Calculated properties

PBE0-D3(BJ) run on gas-phase reaction CdH → Cd + H finished: Cd-H bond distance to the departing ligand in the reactant complex = 1.769 Å, total Mayer-Wiberg bond order to the leaving ligand = 0.59, reciprocal of the compliance constant of the bond that breaks = 120 N/m, sum of Bader atomic charges over the leaving ligand in the reactant = -0.29 e, vertical electronic dissociation energy (unrelaxed fragments) = 83 kJ/mol